Simulation summary

Within hybrid DFT (HSE06), C on O's site in β-Ga2O3 (C2/m) (charge +3, spin 1/2, on the O site with 3 Ga at a mean 1.91 Å, about C1 symmetry, nucleus: Ga with 4 O at 1.79 to 1.95 Å, 2.59 Å from the atom with the most spin) (remark: this charge is never the stable one) is found to have a quadrupole coupling eQVzz/h of ⁶⁹Ga of 40.1 MHz, a field-gradient asymmetry η of 0.47, a net spin on the atom (in its Voronoi cell) of 0.017 electrons, a net s spin on the atom (in its PAW sphere) of 0.005 electrons, a net p spin on the atom (in its PAW sphere) of 0.007 electrons and a net d spin on the atom (in its PAW sphere) of 0.005 electrons.
A V_In center in InGaZnO₄ (indium gallium zinc oxide) (P2/m) (Ga and Zn ordered in rows, charge -2, spin 1/2, on the In site with 6 O at a mean 2.19 Å, about Cs symmetry, nucleus: Ga with 5 O at 1.87 to 2.19 Å, 3.7 Å from the atom with the most spin, mean of 2 alike) was studied in r2SCAN on HSE06 geometries, where its quadrupole coupling eQVzz/h of ⁶⁹Ga equals 9.68 MHz and its net spin on the atom (in its Voronoi cell) equals -0.001 electrons.
A Na_Ga center in α-gallium mononitride (charge +1, spin 3/2, about C3v symmetry, nucleus: Ga with 4 N at 1.91 to 1.96 Å, 3.35 Å from the atom with the most spin, mean of 3 alike) was studied in hybrid DFT (HSE06), where its quadrupole coupling eQVzz/h of ⁶⁹Ga equals -10.7 MHz, its field-gradient asymmetry η equals 0.06, its net spin on the atom (in its Voronoi cell) equals -0.003 electrons, its net s spin on the atom (in its PAW sphere) equals -0.002 electrons, its net p spin on the atom (in its PAW sphere) equals -0.003 electrons and its net d spin on the atom (in its PAW sphere) equals 0.003 electrons.